Compound & Symmetry & System & Method & Remark & Result \\
\hline
wurtzite GaN & P63mc & Mg on Ga's site next to Mn on Ga's site, charge -1, Cs symmetry, local vibrational mode: the 2nd highest of 4, in a phonon gap & DFT (r2SCAN) & - & share of the mode's kinetic energy (on the defect's Mg) 0.40; share of the mode's kinetic energy (on a nearby Ga, the higher in share of 2 such) 0.09; share of the mode's kinetic energy (on a nearby Ga, the lower in share of 2 such) 0.09; share of the mode's kinetic energy (on an N 2.02 Å from the defect's Mg) 0.03; share of the mode's kinetic energy (on an N 2.03 Å from the defect's Mg) 0.03; angle of the motion from the c axis (for the defect's Mg) 88 degrees \\
CuAu-I ordered As$_2$GaIn & P$\bar{4}$m2 & Si$_\text{In}$–V$_\text{In}$ pair, In and Ga in alternate (001) planes (the real alloy is mostly random), charge -1, Cs symmetry, local vibrational mode: the 3rd highest of 3 & DFT (r2SCAN) & - & share of the mode's kinetic energy (on the defect's Si) 0.81; share of the mode's kinetic energy (on an As 2.44 Å from the defect's Si, the higher in share of 2 such) 0.07; share of the mode's kinetic energy (on an As 2.44 Å from the defect's Si, the lower in share of 2 such) 0.07; angle of the motion from the c axis (for the defect's Si) 90 degrees \\
OZn & - & Li$_\text{Zn}$–Li$_\text{i}$ pair, charge 0, Cs symmetry, local vibrational mode: the 5th highest of 8, shared by the defect's Li and Li, in a phonon gap & DFT (r2SCAN) & the structure may be metastable in r2SCAN & share of the mode's kinetic energy (on the defect's Li with the shorter distance to its nearest O) 0.38; share of the mode's kinetic energy (on the defect's Li with the longer distance to its nearest O) 0.16; share of the mode's kinetic energy (on an O 1.95 Å from the defect's Li, the higher in share of 2 such) 0.09; share of the mode's kinetic energy (on an O 1.95 Å from the defect's Li, the lower in share of 2 such) 0.07; share of the mode's kinetic energy (on a Zn 2.56 Å from the defect's Li) 0.02; share of the mode's kinetic energy (on an O 1.82 Å from the defect's Li) 0.02 \\
4H-CSi & - & B$_\text{Si}$–Sc$_\text{Si}$ pair, 4H polytype, charge -1, Cs symmetry, local vibrational mode: the 2nd highest of 4, mostly of atoms other than the defect's B, in a phonon gap & DFT (r2SCAN) & - & share of the mode's kinetic energy (on a nearby Sc) 0.04; share of the mode's kinetic energy (on a C 1.74 Å from the defect's B, the lower in share of 2 such) 0.04 \\